Calculated properties

With DFT-HSE06, we obtain for the (100) facet of lithium thioantimonite (Li3SbS3) [Pna2_1] (S termination above Li, from the bulk band edges) an ionisation energy of 6.08 eV.
With DD-RSH-CAM, we obtain for the V_{S} defect in Ag2Al2TeS3 [C2] (on the 4c site with fractional coordinates (0.25, 0.29, 0.7)) a trap level Et − Ev (+2/0) of 1.23 eV, a trap depth Ec − Et (+2/0) of 1.88 eV, an acceptor ionization energy (0/-1) of 2.60 eV and a trap depth Ec − Et (0/-1) of 0.51 eV.